Computed values

| compound | symmetry | case | theory | remark | result |
|---|---|---|---|---|---|
| monoclinic HfO2 | P2_1/c | In substitutional on Hf complexed with an O monovacancy, minimum-energy configuration at every charge state | DD-r2SCAN | not checked against measurements | (+1/-1) CTL above the VBM 4.02 eV; pressure derivative of the (+1/-1) level position above the valence-band maximum 0 meV/GPa; pressure coefficient of the (+1/-1) transition level relative to the conduction band, as depth below the CBM 8 meV/GPa |
| α-Al2O3 | R-3c | O monovacancy complexed with an O monovacancy, net magnetization 0 μB (q = 0), 1 μB (q = -1) | HSE | - | (0/-1) CTL above the VBM 7.09 eV; (0/-1) CTL below the CBM 1.02 eV |